Simulation summary

HSE06 predicts that a pair made of the fluorine interstitial and an arsenic atom occupying a silicon lattice site in alpha-quartz silicon(IV) oxide (charge +1, spin 1/2, about C1 symmetry, nucleus: O with 2 Si at 1.59 to 1.61 Å, 4.11 Å from the atom with the most spin) has a net p spin on the atom (in its PAW sphere) of 0.010 electrons. HSE06 gives La on Hf's site in monoclinic HfO2 (P21/c) (charge +2, spin 3/2, about C1 symmetry, nucleus: O with 3 Hf at 2.13 to 2.28 Å and 1 O at 2.37 Å, with the most spin) (remark: a lower, rearranged state exists) a net p spin on the atom (in its PAW sphere) of 0.650 electrons.